First-principles data

linear response in PBEsol predicts that Sc2NH2 [P-3m1] has an electron-phonon interaction constant λ of 0.29.
linear response in PBEsol gives ScBC [P-6m2] an electron-phonon interaction constant λ of 0.15.
linear response in PBEsol predicts that CaPt [P63/mmc] has an electron-phonon interaction constant λ of 0.17.
linear response in PBEsol gives ThHg3 [P63/mmc] an electron-phonon interaction constant λ of 0.42.
linear response in PBEsol gives La2Te [I4/mmm] an electron-phonon interaction constant λ of 0.63.
linear response in PBEsol gives Pt2NbAl [P63/mmc] an electron-phonon interaction constant λ of 0.52.
linear response in PBEsol predicts that Lu2RuHg [P4/mmm] has an electron-phonon interaction constant λ of 0.33.
linear response in PBEsol predicts that Ba2BiSb2 [Immm] has an electron-phonon interaction constant λ of 1.31.
linear response in r²SCAN gives A15 Mo3Sn [Pm-3n] an electron-phonon interaction constant λ of 0.48.
linear response in PBEsol predicts that Li2BaGe2 [I4/mmm] has an electron-phonon interaction constant λ of 0.61.
linear response in PBEsol gives Sc3BN [I4mm] an electron-phonon interaction constant λ of 0.69.
linear response in PBEsol predicts that NaB6 [Pm-3m] has an electron-phonon interaction constant λ of 0.24.